DFT results

1. Li3V2O2(PO4)2 (space group P-1): hybrid DFT (HSE06) computed direct band gap 2.34 eV
2. LiTlRhF6 (space group Cmm2): DFT (r2SCAN) computed direct band gap 0.66 eV, computed band gap in the presence of spin-orbit coupling 0.57 eV
3. Na3MnNp2N6 (space group C2/m): hybrid DFT (HSE06) computed direct band gap 2.00 eV
4. AcP2O6Cl (space group C2/c): hybrid DFT (HSE06) computed direct band gap 5.98 eV, computed band gap in the presence of spin-orbit coupling 5.98 eV, computed minimum vertical band gap in the presence of SOC 5.98 eV
5. SrCaHgP2 (space group Cmc21): hybrid DFT (HSE06) computed direct band gap 1.20 eV, computed band gap in the presence of spin-orbit coupling 1.20 eV, computed minimum vertical band gap in the presence of SOC 1.20 eV
6. Li2MnBr6 (space group R-3): hybrid DFT (HSE06) computed direct band gap 1.44 eV
7. CaRhF5 (space group C2/c): hybrid DFT (HSE06) computed direct band gap 3.12 eV, computed band gap in the presence of spin-orbit coupling 3.10 eV
8. Ba2Mo2F11 (space group P32): hybrid DFT (HSE06) computed direct band gap 1.63 eV
9. RbK2In3Br6 (space group C2/m): r²SCAN+rVV10 computed direct band gap 2.88 eV
10. ZnCoF6 (space group P-31c): hybrid DFT (HSE06) computed direct band gap 3.59 eV
11. C8H12FeN2O4S (space group Pmc21): hybrid DFT (HSE06) computed direct band gap 3.93 eV
12. C17H12O3S (space group P21): hybrid DFT (HSE06) computed direct band gap 1.93 eV, computed band gap in the presence of spin-orbit coupling 1.80 eV
13. La4Bi2S9 (space group Pnma): hybrid DFT (HSE06) computed direct band gap 1.70 eV, computed band gap in the presence of spin-orbit coupling 1.65 eV, computed minimum vertical band gap in the presence of SOC 1.65 eV
14. Sr2Co(BO3)2 (space group C2/m): hybrid DFT (HSE06) computed direct band gap 4.67 eV
15. Cu2MgSiTe3S (space group Cm): hybrid DFT (HSE06) computed direct band gap 1.76 eV, computed band gap in the presence of spin-orbit coupling 1.60 eV, computed minimum vertical band gap in the presence of SOC 1.63 eV
16. K2NiTe2 (space group Immm): r²SCAN+rVV10 computed direct band gap 0.94 eV, computed band gap in the presence of spin-orbit coupling 0.61 eV
17. Sn2Ta2O7 (space group Fd-3m): GW (G0W0@r²SCAN) computed direct band gap 2.78 eV, Z(VBM) 0.76, quasiparticle weight at the conduction band minimum 0.77, computed band gap in the presence of spin-orbit coupling 2.59 eV, computed minimum vertical band gap in the presence of SOC 2.61 eV
18. BaBi(SeO3)2Cl (space group Cmc21): hybrid DFT (HSE06) computed direct band gap 5.14 eV, computed band gap in the presence of spin-orbit coupling 4.21 eV, computed minimum vertical band gap in the presence of SOC 4.24 eV
19. W2MoTe4Se2 (space group P-6m2): hybrid DFT (HSE06) computed direct band gap 0.46 eV, computed band gap in the presence of spin-orbit coupling 0.11 eV, computed minimum vertical band gap in the presence of SOC 0.11 eV
20. Sr2ScSb2 (space group Ibam): hybrid DFT (HSE06) computed direct band gap 0.76 eV, computed band gap in the presence of spin-orbit coupling 0.40 eV
21. PuCl3 (space group P63/m): hybrid DFT (HSE06) computed direct band gap 3.26 eV
22. Sr2WMoO6 (space group P21/c): hybrid DFT (HSE06) computed direct band gap 1.16 eV
23. Li4Pa3Se8 (space group R-3m): hybrid DFT (HSE06) computed direct band gap 2.07 eV
24. C8H8HoNO9 (space group P-1): hybrid DFT (HSE06) (remark: 4f levels left out) computed direct band gap 3.92 eV
25. Ba4PdTi2O10 (space group Cmce): hybrid DFT (HSE06) computed direct band gap 3.61 eV, computed band gap in the presence of spin-orbit coupling 3.62 eV
26. BaBiO(BO3) (space group Pnma): GW (G0W0@r²SCAN) computed direct band gap 5.75 eV, Z(VBM) 0.76, quasiparticle weight at the conduction band minimum 0.83, computed band gap in the presence of spin-orbit coupling 5.49 eV, computed minimum vertical band gap in the presence of SOC 5.54 eV
27. NaSn2F5 (space group P42/nbc): hybrid DFT (HSE06) computed direct band gap 4.47 eV, computed band gap in the presence of spin-orbit coupling 4.46 eV, computed minimum vertical band gap in the presence of SOC 4.46 eV
28. Cr2TiO8 (space group C2/c): r²SCAN+rVV10 computed direct band gap 2.63 eV
29. HgZnF6 (space group P-1): hybrid DFT (HSE06) computed direct band gap 0.75 eV, computed band gap in the presence of spin-orbit coupling 0.50 eV, computed minimum vertical band gap in the presence of SOC 0.80 eV
30. AuInGeSe3 (space group Cmcm): hybrid DFT (HSE06) computed direct band gap 0.90 eV, computed band gap in the presence of spin-orbit coupling 0.84 eV, computed minimum vertical band gap in the presence of SOC 0.87 eV
31. Hg2SnSe4 (space group I-42m): hybrid DFT (HSE06) computed direct band gap 1.08 eV, computed band gap in the presence of spin-orbit coupling 0.95 eV, computed minimum vertical band gap in the presence of SOC 0.95 eV
32. Tm2S3 (space group R-3c): hybrid DFT (HSE06) (remark: 4f levels left out) computed direct band gap 3.79 eV